{"compound": "fourth transition state in the aqueous cleavage of the Si-N bond of SiF3-NHSi(CH3)3 (a cluster model of SiCN) by water (helped by H3PO4)", "system": "3 further explicit waters, etchant at 1 mol/L, associative path; at this point: Si-O breaks and 2 H transfers", "method": "ωB97M-V/SMD//B3LYP-D4", "Si-N Wiberg bond order (bond to the leaving group)": 0.49, "IAO partial charge of the central Si [e]": 1.95, "partial charge on the leaving nitrogen from intrinsic atomic orbital analysis [e]": -0.92}
{"compound": "TS4 for the aqueous cleavage of the Si-N bond in the Si(NH2)2(OH)-NHSiH3 cluster model of silicon nitride by H3PO4", "system": "4 further explicit waters, etchant at 1 mol/L, associative path; at this point: H transfer", "method": "ωB97M-V/SMD//B3LYP-D4", "Si-N Wiberg bond order (bond to the leaving group)": 0.64, "IAO partial charge of the central Si [e]": 1.75, "partial charge on the leaving nitrogen from intrinsic atomic orbital analysis [e]": -1.16}
{"compound": "sixth intermediate in the aqueous cleavage of the Si-N bond of Si(NH2)2(OH)-NH2 (a cluster model of silicon nitride) by HF with H3PO4", "system": "3 further explicit waters, etchant at 1 mol/L, its parts already together, associative path; at this point: adduct", "method": "ωB97M-V/SMD//B3LYP-D4", "Si-N Wiberg bond order (bond to the leaving group)": 0.47, "IAO partial charge of the central Si [e]": 1.83, "partial charge on the leaving nitrogen from intrinsic atomic orbital analysis [e]": -0.76, "Wiberg bond order (WBO) of the new silicon–fluorine bond": 0.50}
{"compound": "the second intermediate in the aqueous cleavage of the Si-N bond of SiF3-N(CH3)2 (a cluster model of SiCN) by HF with H3O⁺", "system": "3 further explicit waters, etchant at 1 mol/L, its parts already together, associative path; at this point: adduct", "method": "ωB97M-V/SMD//B3LYP-D4", "Si-N Wiberg bond order (bond to the leaving group)": 0.46, "IAO partial charge of the central Si [e]": 1.97, "partial charge on the leaving nitrogen from intrinsic atomic orbital analysis [e]": -0.47, "Wiberg bond order (WBO) of the new silicon–oxygen bond": 0.42}